In2B2AsP3 (space group P3m1, No. 156) by LDA -> density of states within about 0.2 eV of the Fermi level 0.337 states/eV per atom